Calculated properties

Within MEAM (force field), alpha-Ti (shear strain of +3% between the [11-20] and [1-100] directions) (remark: without LO-TO splitting) is found to have a top optical phonon of 257 cm-1.

Within PBEsol, Sr<sub>6</sub>S<sub>5</sub>Se (space group C2/m) ((001) biaxial strain, ε = +2.25%) is found to have a calculated band gap of 2.18 eV.